| formula | symmetry | case | theory | remark | result |
|---|---|---|---|---|---|
| H4NI phase III | - | point defect Te_{I}, 1 in 8 | r2SCAN+D3(BJ) | - | M_tot per cell 1 Bohr magnetons; max. atomic spin moment ms 0.425 Bohr magnetons |
| hexagonal scandium copper germanide ScCuGe | P-62m | - | vdW-DF | - | electronic DOS in a window of about ±0.2 eV centered on the Fermi energy 0.165 states/eV per atom |
| orthorhombic Nb2RhAu2 intermetallic | Immm | neutral point defect Nb_{Rh}, 35-atom cell | DFT (r2SCAN) | - | electronic DOS in a window of about ±0.4 eV centered on the Fermi energy 0.770 states/eV per atom |
| trigonal ordered In0.5Ga0.5Se0.5Te0.5 | P3m1 | 2D form, 2 layers | TASK | doubtful | valence band maximum below the vacuum level 5.5 eV |
| monoclinic yttrium scandium phosphide YSc5P6(0 1 0) surface | C2/m | 5.6 Å film | hybrid DFT (HSE06) | doubtful | calculated bandgap energy 0.2 eV |
| tetragonal MgMnAu14 intermetallic | P4/mmm | neutral point defect H_{i}, 32-atom cell | BEEF-vdW | - | electronic DOS in a window of about ±0.4 eV centered on the Fermi energy 0.330 states/eV per atom; electron spin polarization in an energy window around EF -15.77 %; M_tot per cell 8.838 Bohr magnetons; max. atomic spin moment ms 4.125 Bohr magnetons |
| orthorhombic scandium indium nitride ScIn2N3 | Immm | - | r2SCAN+rVV10+SOC | - | hole effective mass mh* harmonically averaged over directions 0.451 m0 |
| trigonal lanthanum copper phosphide La2Cu6P3 | P31m | - | HSE12 | - | electronic DOS in a window of about ±0.4 eV centered on the Fermi energy 0.331 states/eV per atom |
| KBPO4F | Cc | neutral P vacancy, 48-atom cell, from the pure elements | SevenNet-0 (machine-learned potential) | - | defect formation enthalpy ΔHf 11.1 eV |
| triclinic ZnFePO5 | P-1 | - | DFT (r2SCAN) | - | calculated largest eigenvalue gap in the neighborhood of the Fermi level 1.195 eV; calculated HOMO-LUMO gap 1.195 eV |
| cubic scandium indium nitride Sc6In2N | Fm-3m | neutral point defect V_{Sc}, 36-atom cell, from the pure elements | BEEF-vdW | doubtful: it includes the strain energy of another functional's geometry | defect formation enthalpy ΔHf 1.6 eV |
| orthorhombic Cu2HgSiS2Se2 | Fmm2 | - | PET-OMAD-S (machine-learned potential) | - | E_f -0.4 eV/atom |
| tetragonal ordered Ag5ZnAs0.5P0.5 | I4/mmm | - | DFT (r2SCAN) | - | electronic DOS in a window of about ±0.4 eV centered on the Fermi energy 0.299 states/eV per atom; ΔE_mix vs. P4/mmm Ag5ZnP and P4/mmm Ag5ZnAs 0.670 meV atom⁻¹ |
| CuSeO4 | Pnma | N substituting for O (1-fold site), 1 in 32 | hybrid DFT (HSE06) | - | M_tot per cell 9 Bohr magnetons; max. atomic spin moment ms 0.827 Bohr magnetons |
| monoclinic ordered Sr0.2Ca0.8S | C2/m | neutral point defect V_{Ca} (site 2 of 2), 30-atom cell, from the pure elements | MACE-MPA-0 (machine-learned potential) | - | defect formation enthalpy ΔHf 5.8 eV |
| monoclinic ordered Sn0.4Ge0.6S0.2Te0.8 | Cm | - | DFT-LDA | - | mean atomic volume 26 Å^3/atom |